[ωB97M-V/C-PCM//B3LYP-D4] the aqueous cleavage of the Si-O bond of Si(OH)2-O in the ring Si(OH)2O(SiH2O)2 (a cluster model of strained SiO2) by HF with H3PO4, 3 further explicit waters, etchant at 1 mol/L, its parts already together, associative path (remark: this method missed its lab check): Gibbs free energy barrier at 25 °C (largest rise from the reactants or any preceding minimum) = 60.6 kJ mol⁻¹, log10 k (Eyring, per bond, k in s⁻¹, 25 °C, 1 M preassociated etchant) = 2.2
[r²SCAN] bixbyite yttrium oxide, Bi_Y, Y site type: 6 × O at mean 2.28 Å, spin polarization 1 μB at q = -3 and 0 μB at q = -4 (remark: one charge is never the lowest (negative U); it has rearranged away from the named sites; the same atoms are lower as another defect; the host also self-traps holes; such values missed their lab check): full width at half maximum of the emission band at 0 K for hole capture at charge -4 = 0.44 eV
[HSE06 on r2SCAN geometries] amorphous InGaZnO_x (In/Ga/Zn molar ratio 1/4/1), Ga atom (bonded to 4 O; 3.11 Å from the defect) at interstitial H (charge +1; as a hydroxyl; nearest metals Ga at 2.3 Å, Zn at 2.4 Å, Zn at 2.4 Å, Ga at 2.7 Å and Ga at 3.0 Å) (remark: such values missed their lab check; a learned potential made the glass): C_Q(⁷¹Ga) = -13.0 MHz
[HSE06] gallium nitride, Mn_Ga-Ca_Ga associate, spin state with total moment 3 μB for defect charge 0 and 4 μB for defect charge -1 (remark: such energies were too low in their lab check): vertical luminescence energy for conduction-band electron capture, initial defect charge 0 = 1.15 eV, vertical optical transition energy for electron ionization at q = -1 = 2.48 eV, vertical PL energy, valence band hole captured by the defect at q = -1 = 0.74 eV, vertical excitation energy from the VBM to the defect level, initial charge state 0 = 2.07 eV
[RPBE on rescaled r2SCAN geometries] copper dialuminide [I4/mcm, tetragonal], free-standing (101) slab, 0.75 nm thick,, 12-atomic-layer slab, both surfaces Al-terminated, unrelaxed spacing of 0.34 Å to the subsurface Cu layer, ordered O adlayer (4.3 atoms/nm²) on the top surface, T = 300 K, transport along [010] (remark: not checked against measurements): ballistic Landauer conductance per unit width at μ − EF = -0.2 eV = 4.88 G₀/nm, ballistic Landauer conductance per unit width at μ − EF = -0.1 eV = 4.53 G₀/nm, ballistic Landauer conductance per unit width at μ − EF = +0.1 eV = 4.57 G₀/nm, ballistic Landauer conductance per unit width at μ − EF = +0.2 eV = 5.23 G₀/nm
[r²SCAN] amorphous gallium-zinc oxide (1:5 Ga:Zn), O atom (bonded to 1 Ga and 3 Zn; 3.54 Å from the defect) at interstitial H (charge +1; as a hydroxyl; nearest metals Zn at 2.4 Å, Zn at 2.6 Å, Zn at 3.1 Å, Ga at 3.1 Å and Zn at 3.1 Å) (remark: not checked against measurements; a learned potential made the glass; without the cell's charged background, about 0.2 eV higher per unit of positive charge; with the core hole its sign may differ): initial-state O 1s binding energy relative to the average for oxygen in the defect-free film = 0.38 eV, initial-state O 1s core-level shift (CLS) from the same atom's binding energy in the pristine structure = 0.05 eV
[binary-encounter-Bethe (BEB) theory on G0W0 levels//ωB97X-D3(BJ)] gaseous TiCl4(NMe3), name: tetrachloro(trimethylamine)titanium (remark: not checked against measurements): rate coefficient for ionization by electron impact (Maxwell–Boltzmann distribution, k_BT_e = 2 eV) = 5.3e-16 m³/s, rate coefficient for ionization by electron impact (Maxwell–Boltzmann distribution, k_BT_e = 3 eV) = 5.1e-15 m³/s, rate coefficient for ionization by electron impact (Maxwell–Boltzmann distribution, k_BT_e = 5 eV) = 3.7e-14 m³/s, rate coefficient for ionization by electron impact (Maxwell–Boltzmann distribution, k_BT_e = 10 eV) = 2e-13 m³/s
[optB88-vdW//rev-vdW-DF2] the reaction (Cp)* → CHCHCHCHCH* on Si-terminated Mo5Si3(110) (remark: not checked against measurements): reaction energy for separately adsorbed reactants and products = -0.31 eV
[rev-vdW-DF2] the reaction Pt(CH3C(O)CHC(CH2)O)(acac)* → Pt(acac)* + CH3C(O)CHC(CH2)O* on Pt(111), acac: acetylacetonate (remark: this method puts whole depositions too far uphill): reaction energy for separately adsorbed reactants and products = 0.57 eV
[ωB97X-D3(BJ)] gaseous La(OEt)3⁻, doublet, anion of: triethoxolanthanum: Hirshfeld charge q(La) = 0.28 e, q_Hirshfeld(OEt) = -0.43 e, spin population (Hirshfeld) of the lanthanum atom = 0.96, Hirshfeld spin population on each ethoxo ligand = 0.01
[HSE06] ordered Hf0.5Zr0.5O2 [Pc, monoclinic], Co_Hf, polar orthorhombic phase, Hf and Zr in alternate (001) planes, charge 0, spin 5/2, about C1 symmetry, nucleus: O with 1 Co at 1.96 Å and 2 Zr at 2.05 to 2.17 Å, 1.96 Å from the atom with the most spin (remark: a lower, rearranged state exists): smallest-magnitude principal value of the ¹⁷O hyperfine tensor = -7.99 MHz, oxygen-17 hyperfine interaction tensor eigenvalue with the middle absolute value = -11.0 MHz, largest-magnitude principal value of the ¹⁷O hyperfine tensor = -22.1 MHz, core spin-polarisation contribution to A_iso(¹⁷O) = 5.31 MHz
[LDA] anatase TiO2 co-doped with 1 Bi and 1 Ta on Ti sites per 16 formula units, energetically most favorable arrangement found, stress-free cell (P1), referred to ideal anatase axes with a ≤ b, mechanically clamped single-domain response at 0 K (remark: the same calculation in r2SCAN+rVV10 missed its lab check; the cell is polar, so this may be a frozen ferroelectric's response): lowest eigenvalue of ε(0) = 24.7, intermediate principal static dielectric constant = 41.2, static dielectric constant κ along the highest-permittivity principal axis = 81.2